Calculated properties

DFT (PBEsol) run on wurtzite AlN alloyed with In at 33.3% of the cation sites, (0001) film, equibiaxial strain -2%, one SQS realization, cell contents Al32In16N48 (remark: not checked against measurements) finished: static dielectric constant perpendicular to c at fixed strain = 9.34, low-frequency dielectric constant for E ∥ c, clamped cell = 10.72
optB88-vdW//rev-vdW-DF2 run on RhO(CH2CHCHCH2)* → Rh(CH2CHCHCH2)* + O* on Rh(111) (remark: this method puts whole depositions too far uphill) finished: reaction energy at infinite separation of the adsorbed species = -0.17 eV
ωB97X-D3(BJ) run on gaseous Si(NMe2)3(NEtMe)⁺, doublet, cation of: tris(dimethylamino)(ethylmethylamino)silane finished: ZPE correction = 9.909 eV
harmonic transition-state theory on optB88-vdW//rev-vdW-DF2 run on the reaction TiF* → Ti* + F* on Si-terminated C49-TiSi2(021) (axes a < c < b) (remark: the same calculation in rev-vdW-DF2 missed its lab check on barriers) finished: log₁₀ of the forward rate constant k_f (s⁻¹) at 200 °C = 1.1, log₁₀ of the forward rate constant k_f (s⁻¹) at 300 °C = 3.1, log₁₀ of the forward rate constant k_f (s⁻¹) at 400 °C = 4.4, log10 of the site-normalized backward rate constant in s⁻¹ at unit coverages, 300 °C = 11.6
r²SCAN + Boltzmann transport with a constant mean free path run on AuTe2I [Pmma], r2SCAN-relaxed structure, b < c < a (remark: not checked against measurements; without dispersion, so weakly bound layers or chains may lie too far apart; its Fermi surface is small, so slight doping could change this greatly) finished: [ρ(B) − ρ(0)]/ρ(0) (orbital, B ⊥ J, mean of three axes, Bλ = 100 T nm) = 3.2 %, [ρ(B) − ρ(0)]/ρ(0) (orbital, B ⊥ J, mean of three axes, Bλ = 1000 T nm) = 180 %, longitudinal orbital magnetoresistance Δρ/ρ at Bℓ = 100 T nm, averaged over three axes = 0.27 %, longitudinal orbital magnetoresistance Δρ/ρ at Bℓ = 1000 T nm, averaged over three axes = 2.3 %
HSE06 hybrid DFT run on baddeleyite-type HfO2, N substituting for O complexed with a H interstitial defect, O site type: 3 × Hf at mean 2.08 Å, spin polarization 0 μB at q = +2 and 1 μB at q = +1 (remark: a lower electronic state was found; one charge is never the lowest (negative U); such values missed their lab check) finished: relaxation energy in charge state +2, from the equilibrium geometry of charge state +1 = 2.98 eV, relaxation energy in charge state +1, from the equilibrium geometry of charge state +2 = 3.52 eV
PBEsol + Boltzmann transport with a constant mean free path run on BaNiSn3 [I4mm], structure optimized with r2SCAN (remark: the same calculation in r2SCAN missed its lab check) finished: Hall carrier density at 295 K from the absolute value of the average Hall coefficient = 3.23 ×10²² cm⁻³, μ_H/λ at 295 K (mean free path λ in nm) = 0.992 cm²/Vs
HSE06 on r²SCAN+rVV10 geometries run on Pca2_1 ZrO2:(Y,Ti) with 6.25% Y and 3.12% Ti on the cation sublattice and 1.56% charge-compensating V_O on the O sublattice, fully relaxed Zr29Y2TiO63 supercell, one special quasi-random structure (remark: not checked against measurements) finished: calculated bandgap energy (counting any defect levels) = 4.4 eV
PBEsol on rescaled r²SCAN geometries run on NiSi [Pnma], Cl interstitial migration, in its equilibrium configuration Cl kicks out a host Si atom and occupies its site (remark: not checked against measurements; the small cell strains the interstitial, raising its energy; the small cell strains the saddle, raising its energy; an unconverged hop may be higher; a lower path may have been missed; reaching this path from the most stable site may cost more) finished: diffusion barrier in the (001) plane without zero-point correction = 1.44 eV, E_m in the (001) plane (incl. r2SCAN ZPE) = 1.44 eV
r²SCAN-D4//ωB97X-D3(BJ) run on gas-phase dissociative ionization e⁻ + InF3(thf) → InF3⁺ + THF + 2 e⁻, thf: tetrahydrofuran (remark: not checked against measurements) finished: 0 K thermochemical threshold energy = 13.90 eV
r²SCAN+rVV10 run on vacuum-separated HfO2 (101) slab containing 6 cation planes and constructed from the tetragonal structure (space group P42/nmc), 3.6 × 3.6 × 5.2 Å cell setting, bare surfaces, 2 Hf replaced by Nd in the 2nd cation layer and 1 O removed from the slab per 45 Å² cell (remark: not checked against measurements; the doped film is only metastable) finished: solution energy (taking up hexagonal Nd2O3 and giving off monoclinic HfO2) = -0.528 eV per Nd, dopant-induced shift in the vacuum-level step ΔE_vac (dopant side minus far side) = -1.35 eV
optB88-vdW//rev-vdW-DF2 run on the reaction CH3OH* → CH2OH* + H* on Mo(110) precovered with 2.3 (Cp) per nm², 1.75 nm² cell (remark: the same calculation in rev-vdW-DF2 missed its lab check on clean surfaces' barriers; the clean surface's cell may differ in width) finished: transition-state energy relative to that on the clean surface, both referenced to the gas phase = 0.13 eV
ωB97M-V//PBE0-D3(BJ) run on gas-phase reaction TaF3Cl2 → TaF2Cl2 + F finished: enthalpy of bond dissociation at 298 K = 544.2 kJ/mol, Δ_rG (298 K, 1 bar) = 501 kJ/mol, Δ_rG (500 K, 1 bar) = 471 kJ/mol, Δ_rG (700 K, 1 bar) = 441 kJ/mol
scalar-relativistic ωB97M-V run on an isolated pair of neutral B and Cr atoms, lowest electronic state found, relative to the separate atoms (remark: not checked against measurements) finished: pair potential V(r) at r = 1.4 Å = 1.312 eV, pair potential V(r) at r = 1.5 Å = 0.332 eV, pair potential V(r) at r = 1.6 Å = -0.202 eV
LAK on r²SCAN geometries run on amorphous Ga-Zn oxide (Ga:Zn = 1:1), Zn atom (bonded to 4 O; 3.50 Å from the defect) at an O vacancy holding one H (charge +1; as H on metal; the missing O was bonded to 2 Ga and 1 Zn; nearest metals Zn at 1.9 Å, Ga at 2.1 Å, Ga at 2.2 Å, Ga at 3.2 Å and Zn at 3.2 Å) (remark: such values missed their lab check; a learned potential made the glass) finished: ⁶⁷Zn NQCC (C_Q) = -27.1 MHz
rev-vdW-DF2 run on clean Co(0001), ordered monolayer of the phosphonic acid C4H11O3P (R-PO(OH)2 → RPO3H* + ½ H2, R = butyl), grafting density 3.81 molecules/nm², 1 per simulation cell finished: number of gauche dihedrals in the tail chains = 0 per cell, average number of molecule–surface bonds = 3 per molecule, average adsorbate–substrate bond length d(O–Co) = 2.13 angstrom